Computed values

a (110)-oriented zinc-blende Si0.5Ge0.5 surface (H-terminated 9.9 Å slab) was studied in PW91 (remark: doubtful: it includes the strain energy of another functional's geometry), where its surface energy relative to the bulk and H2 molecules equals 0.105 J/m².

The point defect Al(In)^0 in In2GaAlO6 (P-6m2) (30-atom cell, chemical potentials of the pure elements) was studied in PBEsol, where its formation energy equals -2.91 eV.

A free-standing 2D crystal of TaPtS4 was studied in PBEsol (remark: doubtful: it includes the strain energy of another functional's geometry), where its energy of mixing from TaS2 and PtS2 as such sheets equals 141.2 meV/atom.

Within MACE-MPA-0 (machine-learned potential), a (010)-oriented β-disilver telluride surface (P2_1/c) (d_slab = 4.4 Å) is found to have a surface energy of 0.20 J/m2.

Within r2SCAN+D3(BJ), N substituting for Ge (next to 3 Ge and 1 Sn) in Sn4SiGe5 (R3m) (20% N) is found to have a density of states within about 0.4 eV of the Fermi level of 0.227 states/eV per atom.

Within SevenNet-0 (machine-learned potential), TaWCN (Pmm2) is found to have a bulk modulus of 291 GPa.

Within PET-MAD-S 1.6 (machine-learned potential), the (11-20) surface of WSi3C4 (P3m1) (4.7 Å film) is found to have a surface energy of 2.59 J/m2.

Within r²SCAN, a (010)-oriented MnP-type chromium(III) phosphide surface (Pnma) (d_slab = 9.1 Å) (remark: doubtful) is found to have a work function of 4.57 eV.

a (100)-oriented ordered W0.5Mo0.5Si2 surface (C2/m) (d_slab = 15.6 Å) was studied in PBEsol, where its surface energy equals 2.73 J/m2.

a (11-20)-oriented ordered In0.5Sc0.5N surface (P3m1) (d_slab = 3.5 Å) was studied in PBEsol, where its ionization energy equals 4.54 eV.

A free-standing 2D crystal of MoPI (P6_3mc) (3 layers thick) was studied in PBE+D3(BJ) (remark: doubtful), where its work function equals 5.20 eV.

Within PBEsol, AgS (C2/c) is found to have a volume of 19.0 Å³/atom.

The point defect C(F) in rutile-type vanadium difluoride ((001)-oriented, in-plane biaxial strain of +0.5%, 1 of 16 sites doped) was studied in PBEsol, where its lattice constant a equals 4.756 Å, its lattice constant c equals 3.159 Å, its mean distance from the doped site to its 3 nearest neighbours equals 1.880 Å and its change in volume per atom equals -2.212 %.

The point defect Cu(Ni) in half-Heusler zirconium nickel stannide (x_Cu = 12.5%) was studied in LDA (remark: doubtful), where its net spin moment of the cell equals 0.008 μB and its largest spin moment on one atom equals 0.001 μB.

Within PET-MAD-S 1.6 (machine-learned potential), a free-standing 2D crystal of ordered MoSe0.5Te1.5 (Pm) (1-layer) (remark: doubtful: it includes the strain energy of another functional's geometry) is found to have a formation energy of -0.35 eV/atom.

Fe2Pt3Ni3 (Pmm2) was studied in PBEsol, where its lattice constant a equals 3.644 Å, its lattice constant b equals 5.292 Å and its lattice constant c equals 5.242 Å.